Ti₄InGa (space group #12) by SevenNet-0 (machine-learned potential) (remark: doubtful: it relaxed to a cell whose proportions differ from the given one's by over 8%) → bulk modulus 103 GPa
Pt4Cu2Al9 (space group P3m1), neutral Al vacancy (site 8 of 9), 45-atom cell, from the pure elements by PBEsol → defect formation energy 2.03 eV
YPt₂Cu (space group #139) by LDA → calculated band gap 0.00 eV
MgLaAg2 (space group P63/mmc), In substituting for Ag, 1 in 16 by r²SCAN → lattice constant a 4.878 Å, lattice constant c 9.402 Å, mean distance from the doped site to its 11 nearest neighbours 3.170 Å, change in volume per atom 0.791 %
CrSnO₄ (space group #119), neutral tin vacancy (VSn), 30-atom cell, from the pure elements by HSE06 (remark: doubtful: it includes the strain energy of another functional's geometry) → defect formation energy 7.76 eV
MgSc₂Au (space group #123) by PET-MAD-S 1.6 (machine-learned potential) → shear modulus (Hill average) 38.73 GPa, Young's modulus (Hill average) 99.23 GPa, elastic constant C11 131.4 GPa, elastic constant C12 25.16 GPa, elastic constant C13 65.60 GPa, elastic constant C33 106.8 GPa
TiN, lithium incorporated on the titanium sublattice (LiTi), 1 in 16 by r²SCAN → substitution energy 1.38 eV
MnNi2Zn (space group I4/mmm) by PET-OMat-S (machine-learned potential) → shear modulus (Hill average) 60.72 GPa, Young's modulus (Hill average) 159.7 GPa, elastic constant C11 208.4 GPa, elastic constant C12 80.91 GPa, elastic constant C13 137.1 GPa, elastic constant C33 172.1 GPa
GaGe₂Bi (space group #122), arsenic incorporated on the germanium sublattice (AsGe), 1 in 16 by r²SCAN → density of states within about 0.4 eV of the Fermi level 0.177 states/eV per atom
W₃MoS₃Se₅ (space group #156), chlorine incorporated on the selenium sublattice (ClSe) (site 1 of 5), 1 in 15 by rev-vdW-DF2 (remark: doubtful) → substitution energy 0.93 eV
MnGa₂S₂Se₂ (space group #1), neutral antisite selenium on the sulfur sublattice (SeS) (site 1 of 2), 35-atom cell, from the pure elements by PET-OMat-S (machine-learned potential) → defect formation energy 0.21 eV
CoPt3 (space group Pm-3m), Bi substituting for Pt, 1 in 24 by r²SCAN → density of states within about 0.4 eV of the Fermi level 0.750 states/eV per atom, spin polarisation near the Fermi level -23.19 %, net spin moment of the cell 22.89 μB, largest spin moment on one atom 2.233 μB